First-principles data

[HSE06] LuSCl (Pmmn): calculated band-gap energy = 3.86 eV
[r²SCAN] VPbKO₄ (P2₁), no spin: ΔHf = -2.18 eV per atom
[r²SCAN+rVV10] VPa₃Sb₅ (P6₃/mcm): ΔHf = -0.61 eV per atom
[r²SCAN] HfVO₇As (R3): calculated band-gap energy = 3.90 eV
[r²SCAN] In₂LuLi (Fm-3m): modulus of rigidity = 24.6 GPa, Young's modulus of elasticity = 63 GPa
[r²SCAN] LaPt2Si2 (I4/mmm): ΔHf = -1.16 eV per atom
[r²SCAN] V₄SrCs₂O₁₂ (P4/mmm): total magnetic moment per atom = 0.00 μB/atom
[r²SCAN] AlRuMn (P3m1): total magnetic moment per atom = 0.06 μB/atom
[r²SCAN] Li4BN2(N3) (P4/mmm): total magnetic moment per atom = 0.00 μB/atom
[r²SCAN+U] CeBaF₆ (Cmme): density ρ = 4.86 g/cc, E_compound − E_competing phases = 9 meV atom⁻¹ [experimental value: CeBaF6 (hexagonal): density 5.7 g/cm³ (experimental density)]
[r²SCAN] Ta₆Ba₃Si₄O₂₆ (P-62m): ΔHf = -3.23 eV per atom
[PBE] Au₂MgGd (Fm-3m): modulus of rigidity = 10.9 GPa, Young's modulus of elasticity = 31 GPa
[PBE] Rb2Hg2PdCl8 (C2/m): density ρ = 3.89 g/cc, E_compound − E_competing phases = -7 meV atom⁻¹, cohesion energy = 2.40 eV per atom
[r²SCAN] U₂ThCO₄ (R-3m): density ρ = 10.99 g/cc, cohesion energy = 7.43 eV per atom
[r²SCAN+U] Fe2B2O5 (P-1): current spin polarization along the optimal direction = 0.0 %, maximum altermagnetic spin splitting = 0.00 eV, average altermagnetic (AM) splitting of opposite-spin bands = 0.000 eV
[r²SCAN+rVV10] ZrCuKTe₃ (Cmcm): total magnetic moment per atom = 0.00 μB/atom
[HSE06+D3] Pt₆S₅Br₂ (I-4m2): calculated min. direct gap = 2.00 eV, density ρ = 9.75 g/cc, E_compound − E_competing phases = 3 meV atom⁻¹
[r²SCAN+rVV10] MnCdI₄ (C2/m): cell volume per atom = 34.7 Å³/atom
[HSE06] Ac3SbSe3 (C2): calculated min. direct gap = 1.18 eV
[r²SCAN+U] Hg2Ni3F15 (P1): cell volume per atom = 12.3 Å³/atom
[PBE] V₂Ti₃B₄C₃ (P-3m1): ΔHf = -0.80 eV per atom
[PBEsol+U+V (U and V by linear response)] FeO (C2/c), element: Fe: maximum local magnetic moment (PBEsol+U+V) = 3.38 μB
[r²SCAN] OsSbTe (P2₁/c): density ρ = 10.76 g/cc, cohesion energy = 4.45 eV per atom [experimental value: density 10.96 g/cm³ (arsenopyrite type, 298 K, X-ray density)]
[r²SCANh] NaLi2AlP2 (I-42d): cell volume per atom = 17.9 Å³/atom